Simulation summary

compound; symmetry; method; result
trigonal Bi₂CsKSn₂; P3m1, trigonal; r2SCAN+rVV10; E_form -0.36 eV/atom
orthorhombic Hf₅Rh₆Sc; Cmmm, orthorhombic; r²SCAN; "imaginary part of the interband dielectric function at 0.5 eV 38; imaginary part of the interband dielectric function at 0.75 eV 19; imaginary part of the interband dielectric function at 1 eV 9.3; imaginary part of the interband dielectric function at 1.25 eV 8.6; imaginary part of the interband dielectric function at 1.5 eV 8.0; imaginary part of the interband dielectric function at 2 eV 7.1"
tetragonal CeMg₂Si₂; P4/mmm, tetragonal; r²SCAN; "unscreened Drude plasma energy 1.60 eV; minimum unscreened ħω_p over polarizations 1.39 eV; first (lowest) plasmon energy 14.39 eV; opaque-surface solar absorptance α_sol 46 %; daylight transmittance of a 10 nm film 22 %; width of the hyperbolic frequency range 0.00 eV"
hexagonal BiHf₂P; P6₃/mmc, hexagonal; r²SCAN; "CIELAB lightness 73; CIELAB red-green coordinate a* 1; b* (CIELAB color) 2; chroma (C*ab) 2"